Computed values

Compound & Space group & System & Theory & Remark & Result & expt. \\
\hline
product complex of the gas-phase protolysis Pt(CH2CHCH2)2 + CH3C(O)OH → Pt(CH2CHCH2)(CH3C(O)O) + CH3CHCH2 & - & singlet & ωB97X-D3(BJ) & - & Pt–C separation for the bond that undergoes scission in the reaction 2.17 Å; Pt-C MBO (bond broken on reaction) 1.12; H–O separation for the bond that undergoes scission in the reaction 3.39 Å; H-O MBO (bond broken on reaction) 0.00; Pt–O distance (bond formed in the reaction) 2.09 Å; Mayer bond index of the Pt-O bond that the reaction creates 0.57 & - \\
clean AlN(10-10) & - & ordered monolayer of the carboxylic acid C9H18O2 (R-COOH → RCOO* + H*, R = octyl, H* on a surface anion) & optB88-vdW on rev-vdW-DF2 geometries & not checked against measurements; a small difference, which magnifies errors & ΔE per added molecule (2.59 → 3.24 molecules/nm², ΔE < 0 favorable) -5.8 eV; ΔE per added molecule (3.24 → 4.32 molecules/nm², ΔE < 0 favorable) -3.3 eV & - \\
monoclinic HfO2 & P21/c & Nb on Hf's site next to a vacancy of O, charge 0, spin 1/2, on the O site with 4 Hf at a mean 2.20 Å, about C1 symmetry, nucleus: Hf with 7 O at 2.04 to 2.24 Å, 3.4 Å from the atom with the most spin & DD-PBE0 on HSE06 geometries & hardly checked against measurements for such a metal; the isotropic part lacks core polarization & isotropic hyperfine coupling constant of ¹⁷⁷Hf 13.9 MHz; ¹⁷⁷Hf dipolar HFC A$_{dip}$ (A∥ = A$_{iso}$ + 2A_dip) 0.30 MHz & - \\
cubic Y2O3 & Ia-3 & Ni on Y's site, on the Y site with 6 O neighbours at a mean 2.28 Å, net spin 0 μB at charge +1 and 1 μB at charge 0 & HISS & a lower electronic state was found; such barriers missed their lab check, and real ones can be far lower & Marcus barrier for electron capture in charge state +1 2.06 eV & - \\
amorphous ternary oxide containing indium and gallium in a mole ratio of 3 to 1 & - & O atom (bonded to 2 In and 1 Ga; 3.57 Å from the defect) at an O vacancy (charge +2; the missing O was bonded to 3 In and 1 Ga; nearest metals In at 1.9 Å, In at 2.2 Å, Ga at 2.4 Å, In at 2.6 Å and In at 3.3 Å) & r²SCAN & not checked against measurements; a learned potential made the glass; without the cell's charged background, about 0.2 eV higher per unit of positive charge; with the core hole its sign may differ & ΔE$_{B}$(O 1s, initial state) with respect to the pristine-film O average 0.10 eV; initial-state oxygen 1s core-electron binding energy minus that of the same atom without the defect 0.20 eV & - \\
β-silicon nitride & - & Al$_{Si}$-Si$_{N}$, on the N site with 3 Si neighbours at a mean 1.73 Å, net spin 1 μB at charge +3 and 0 μB at charge +2, in a metastable form at charge +2 & HSE06 + one-dimensional multiphonon theory & one charge is never the lowest (negative U); the repulsion is overstated; such values missed their lab check badly, and real capture can be far faster & hole trapping cross-section at 300 K, direct multiphonon mechanism, trap charge +2 before capture 1.9e-23 cm²; hole trapping cross-section at 450 K, direct multiphonon mechanism, trap charge +2 before capture 2.3e-22 cm²; nonradiative hole capture coefficient at 300 K, direct multiphonon emission, for a centre initially in charge state +2 2.2e-16 cm³/s; E$_{a}$ of the hole-capture cross-section σ$_{p}$(T) around 300 K (initial charge state q = +2) 0.17 eV & - \\
Hf/TiC(100) (single adatom, bare surface) & - & - & r²SCAN+rVV10 & this method missed its lab check on barriers & hopping barrier along the easiest diffusion direction 0.632 eV & - \\
low-cristobalite SiO$_{2}$(101) (single-silanol coverage: 4.9 nm⁻²) & - & band of the Si-O stretch of OH bonded to Si (mixed with the motion of the slab's own bonds; 3 modes per cell) at the reacting site after the step Mo(CO)6 → Mo(CO)5* + CO, 1.6 nm² cell & GGA-PBEsol & the product may have lower forms & average bond length for the stretching mode 1.631 Å & - \\
the product complex of the gas-phase reaction CoCp(CO)2 + SiF(OSiH3)3 → CoF(CO)2 + Si(OSiH3)3(cyclo[CHCHCHCHCH]) & - & singlet; second reactant: a molecular model of a fluoride; surface modeled: silica & r²SCAN-D4//ωB97X-D3(BJ) & not checked against measurements & enthalpy minus the summed enthalpies of the isolated reactants, all at 298 K 171.9 kJ/mol & - \\
the aqueous cleavage of the Si-O bond of Si(CH3)F2-OSiH3 (a cluster model of a low-k organosilicate) by acid hydrolysis with H3O⁺ & - & 3 further explicit waters, etchant at 1 mol/L, an alternative to the lowest path found, associative path & LC-ωPBE-D3(BJ)/SMD//B3LYP-D4 & this method missed its lab check; probably too high, as the hydronium must stay beside the bond & effective activation Gibbs energy at 25 °C (maximum rise above the lowest preceding minimum, reactants included) 96.8 kJ/mol & - \\
W (tungsten) & Pm-3n & interstitial phosphorus (P$_{i}$) diffusion, under 1 bar of P2, as if the solution stayed dilute and no compound formed & r²SCAN + harmonic transition-state theory & not checked against measurements & common logarithm of the permeability coefficient in atoms per metre per second at 100 °C -29.5; common logarithm of the permeability coefficient in atoms per metre per second at 400 °C -8.5; common logarithm of the permeability coefficient in atoms per metre per second at 800 °C 1.3 & - \\
the reaction RhF6* → RhF5* + F* on Si-terminated MnP-type RhSi(011) (axes b < a < c) precovered with 7.6 Cl per nm² & - & 1.58 nm² cell & optB88-vdW//rev-vdW-DF2 & the same calculation in rev-vdW-DF2 missed its lab check on clean surfaces' barriers; the layer rearranges into a higher form than its reference, and a lower one may exist & coverage-induced shift of the transition-state energy from its clean-surface value, both relative to the gas phase 1.97 eV & - \\
O_i in a-InGaZnO$_{4}$ & - & at a site where it rests at charge 0 as a peroxide ion, with O bonded to Ga at 1.87 Å, Zn at 2.24 Å, and O bonded to Zn at 2.02 Å, Zn at 2.17 Å, In at 2.31 Å & DD-PBE0 & a learned potential made the glass; not checked against measurements, and a related check on crystals missed; one site in one model; includes a lasting rearrangement of the glass & transition level ε(0/2−) measured down from the CBM 1.41 eV; transition level ε(0/2−) measured from the VBM 2.19 eV & - \\
AlAs (aluminum arsenide) & F-43m & under a constant hydrostatic tension of 2 GPa & RPBE & - & lattice parameter a 5.834 Å & AlAs (zincblende, F-43m) at ambient pressure: a = 5.62 Å (298 K) \\
zinc-blende GaP & F-43m & N on P's site next to Zn on Ga's site, in its lowest form at each charge & DD-r²SCAN & not checked against measurements & relaxation volume ΔV$_{rel}$ of the -1 charge state, Fermi energy at the valence band edge -22.1 Å³; trace of the relaxation volume tensor for q = -1, E$_{F}$ at the CBM -19.2 Å³; dE_f/dε_∥ ((001) biaxial strain, tension positive, charge state -1, E$_{F}$ = E$_{VBM}$) 143 meV/%; strain derivative of the defect formation energy for uniaxial stress along [110] (tensile strain positive), charge state -1, E$_{F}$ at the VBM, minimum over defect orientations 66 meV/%; upper limit over orientations of the formation energy vs. tensile strain slope, uniaxial stress along [110], charge -1, Fermi energy at the valence band edge 74 meV/% & - \\
missing O atom with S added, near the boundary of amorphous SiO$_{2}$ on amorphous InGaZnO$_{4}$ & - & 3.3 Å into the amorphous InGaZnO4 from interface 1 & HSE & one site in one model; includes a wider rearrangement of the stack; a lower structure may be missing; not checked against measurements & binding energy of S relative to a free S atom (positive if bound), charge state +2 before and after binding 1.48 eV; sulfur binding energy (positive when bound, relative to the free atom) for E$_{F}$ at the bottom of the conduction band of amorphous InGaZnO$_{4}$ 2.82 eV & - \\
reaction Cu(hfac)2(g) + 4 [AlH(CH3)2]2(g) → CuAl2(s) + 2 AlH2(hfac)(g) + 4 Al(CH3)3(g) + 4 CH4(g) & - & hfac: hexafluoroacetylacetonate & optB88-vdW//rev-vdW-DF2 & this method missed its lab check, putting depositions too far uphill & ΔE$_{rxn}$ (electronic) -3.13 eV; Gibbs reaction energy at 200 °C, all gases at 1 bar each -6.39 eV; Gibbs reaction energy at 300 °C, all gases at 1 bar each -7.06 eV; Gibbs reaction energy at 400 °C, all gases at 1 bar each -7.72 eV & - \\
dissociation of adsorbed SiH$_{3}$Cl into adsorbed SiH$_{2}$Cl and H on CO-precovered Co/Si-terminated CoSi(100) (3.4 CO/nm²) & - & 1.17 nm² cell & optB88-vdW//rev-vdW-DF2 & the same calculation in rev-vdW-DF2 missed its lab check on clean surfaces' barriers & reverse activation barrier from the separately adsorbed products 0.34 eV; TS energy vs. gas-phase reactant -1.26 eV & - \\
As$_{2}$Se$_{3}$ (amorphous) & - & reaction As-As + H2 → As-H + H-As of one molecule with one As-As bond, at one 2.54 Å bond picked for a low transition state, with the attacked As bonded to 2 Se and 1 As, and the leaving As to 2 Se and 1 As at angles of 84° and 99° to the bond & transition-state theory on r²SCAN+rVV10 & not checked against measurements; a learned potential made the glass; other bonds change too; may be several orders of magnitude too high; rough, as the saddle's unstable mode wasn't resolved; the gap nearly closes, so one determinant may be unreliable; no tunnelling or back reaction & log10(k/s⁻¹) at 25 °C, with the molecule already next to the bond -20.0; log₁₀ of the pseudo-first-order rate constant per bond in s⁻¹, in equilibrium with gas at 1 bar and 25 °C -25.1 & - \\
reaction of the HF$_{2}$⁻ anion with SiF$_{3}$–OSi(OH)$_{3}$ (model compound for SiO$_{2}$) that cleaves the Si–O linkage in water & - & 4 further explicit waters, etchant at 1 mol/L, associative path & LC-ωPBE-D3(BJ)/SMD//B3LYP-D4 & this method missed its lab check & effective activation Gibbs energy at 25 °C (maximum rise above the lowest preceding minimum, reactants included) 24.8 kJ/mol; log10 of the per-bond transition state theory rate in s⁻¹ at 25 °C in 1 M etchant 8.4 & - \\
a-InGaZnO (In:Ga:Zn = 1:1:2) & - & metal with a share of the trapped electrons at an O vacancy (charge 0) & LAK ΔSCF on r²SCAN geometries & not checked against measurements; a learned potential made the glass; some sites may ionize in a larger cell; some sites include a lasting rearrangement of the glass & Zn 2p binding energy minus its mean value in the defect-free film (averaged over 10 Zn sites) -0.20 eV; lower end of the range of Zn 2p binding-energy shifts ΔE$_{b}$ at 10 Zn sites (zero at the Zn mean of the film without defects) -0.67 eV; XPS binding-energy shift of Zn 2p from the zinc average in the defect-free film (highest value among 10 sites where the probed atom is Zn) 0.30 eV; site-to-site variation (1σ) in the Zn 2p core-level shift across the 10 sites where the atom in question is Zn 0.31 eV & - \\
amorphous SiOCN with 11 at.% H (Si$_{40}$O$_{40}$N$_{18}$C$_{10}$H$_{14}$ model) & - & reaction Si-C + CH3OH → Si-OCH3 + H-C of one molecule with one Si-C bond, at one 1.91 Å bond picked for a low transition state, with the attacked Si bonded to 1 O and 3 C, and the leaving C to 4 Si at angles of 106°, 107° and 122° to the bond & transition-state theory on r²SCAN+rVV10 & not checked against measurements; the glass is a bond-switching model; may be several orders of magnitude too high; no tunnelling or back reaction & log10(k/s⁻¹) at 25 °C, with the molecule already next to the bond -15.4; log₁₀ of the pseudo-first-order rate constant per bond in s⁻¹, in equilibrium with gas at 1 bar and 25 °C -15.5 & - \\
amorphous ternary oxide containing indium and gallium in a mole ratio of 1 to 5 & - & O atom (bonded to 3 Ga at 1.83 to 2.09 Å), defect-free, quenched sample 4 & r²SCAN with semicore states & such values missed their lab check; a learned potential made the glass; the sign means little, as η is near 1 & ¹⁷O QCC (C_Q) 5.52 MHz & - \\
all-amorphous Al$_{2}$O$_{3}$-on-InGaZnO$_{4}$ stack & - & O vacancy with 2 N in place of 2 O beside it (charge +3; spin moment 1 μB; 0.5 Å into the amorphous Al2O3 from the interface; nearest its centre are N at 0.7 Å, N at 1.1 Å and Al at 2.0 Å) in a stack & PBEsol on HSE06 geometries & atoms' shifts narrowly missed their lab check; one small model of the interface; includes a wider rearrangement of the stack; an unsure alignment; atoms move off their sites & initial-state O 1s binding energy shift due to the defect, for a single atom 3.5 Å from the defect centre 0.60 eV; initial-state In 3d binding energy shift due to the defect, for a single atom 3.5 Å from the defect centre 0.69 eV; initial-state O 1s binding energy shift due to the defect, for a single atom 3.6 Å from the defect centre 0.46 eV; defect-induced O 1s core-level binding energy shift (initial-state approximation, single atom at 3.7 Å from the defect centre, lower-valued of 2 groups there) 0.14 eV; initial-state O 1s core-electron binding energy shift (ΔCEBE) induced by the defect on one atom lying 3.7 Å from its centre, the higher in value of 2 classes at that radius 0.58 eV; initial-state O 1s binding energy shift due to the defect, for a single atom 4.1 Å from the defect centre 0.41 eV & - \\
gas-phase reactant complex of Mo(N(CH$_{3}$)$_{2}$)4 + N$_{2}$H$_{4}$ -> Mo(N(CH$_{3}$)$_{2}$)3(NH$_{2}$NH) + HN(CH$_{3}$)$_{2}$ (protolysis) & - & singlet & ωB97X-D3(BJ) & - & entropy change from the isolated reactants at 298 K and 1 bar -179.8 J/(mol K); total Hirshfeld charge of the reactant 1 fragment -0.11 e & - \\
reaction Al(C$_{2}$H$_{5}$)$_{3}$* → Al(C$_{2}$H$_{5}$)$_{2}$* + C$_{2}$H$_{5}$* on the Al/Rh termination of RhAl(110) precovered by Cl at 5.9 per nm² & - & 1.01 nm² cell & harmonic transition-state theory on RPBE//rev-vdW-DF2 & the layer rearranges into a higher form than its reference, and a lower one may exist; it may split as it lands; the saddle has no imaginary mode on a rigid slab; may be too fast, as any rise to the separated fragments isn't counted; the reactant is unbound in this method, so this means little & lg(k$_{fwd}$/s⁻¹) at 200 °C 10.1; lg(k$_{fwd}$/s⁻¹) at 300 °C 10.5; lg(k$_{fwd}$/s⁻¹) at 400 °C 10.8 & - \\
Pt (platinum) & Fm-3m & Cr_Pt at the unstable stacking fault along the 1/6[11-2] slip path on (111) & r²SCAN & not checked against measurements; this method probably overstates the magnetism & segregation energy at the site closest to the fault plane (negative = bound) 0.055 eV; E$_{seg}$ at the most stable site near the fault, negative for binding -0.035 eV; change in fault energy per 1% of sites, estimated for a dilute random solid solution -2.4 mJ/m² & - \\
α-quartz germania & P3$_{1}$21 & Cu$_{i}$ & DD-RSH-CAM & a lower state may be missing; less sure for a partly filled d or f shell; the carriers may be the host's own; a charge may not be stable; the host's gap may be too wide; this method missed its lab check & transition level ε(3+/2+) measured from the VBM 0.59 eV & - \\
amorphous ternary oxide containing indium and zinc in a mole ratio of 1 to 2 & - & O atom (neighbours Zn at 1.93 Å (which has 4 O), Zn at 1.98 Å (4 O), Zn at 2.05 Å (4 O), In at 2.23 Å (6 O)), defect-free, quenched sample 4, 1 eV broadening, energy scale calibrated to ZnO's measured peak & r²SCAN with a full core hole & such values missed their lab check; a learned potential made the glass & O K-edge onset energy (σ = 0.25 Mb) 532.02 eV; absorption-weighted mean photon energy ⟨E⟩ at the O K edge from 528 to 548 eV 538.47 eV; O K-edge NEXAFS peak position (1st of 2) 535.0 eV; O K-edge photoabsorption peak location (no. 2 of 2) 545.2 eV & - \\
GeSe (amorphous) & - & reaction Ge-Se + HF → Ge-F + H-Se of one molecule with one Ge-Se bond, mean over 3 typical bonds & r²SCAN+rVV10 & this method missed its lab check on reaction energies; a learned potential made the glass; many such bonds gave no path; at some sites the attacked bond doesn't fully break & Δ$_{r}$E relative to the infinitely separated molecule and glass, negative if exoergic 0.57 eV & - \\
TaN (tantalum nitride) & P-6m2 & Br at a vacancy trap on the N sublattice, Br next to 6 Ta and 8 N, including the vacancy's formation, Br taken from HBr with release of H2, removed N referred to the pure element & PBEsol on rescaled r²SCAN geometries & not checked against measurements & solution energy without ZPE correction 8.43 eV; impurity solution energy after r2SCAN zero-point correction 8.47 eV & - \\
amorphous ternary oxide containing indium and gallium in a mole ratio of 2 to 1 & - & O atom (bonded to 3 In at 2.09 to 2.22 Å), defect-free, quenched sample 8 & r²SCAN with semicore states & such values missed their lab check; a learned potential made the glass & ¹⁷O QCC (C_Q) 5.94 MHz & - \\